Crystal  System  Method  Remark  WF after adsorption [eV]
NH/TiN(111) (1 ML, bulk-continuation N sites)  intact adsorbed AlMe2(OiPr), adsorption density 1.08 nm⁻²  r2SCAN on r2SCAN+rVV10 geometries  an idealized termination  3.67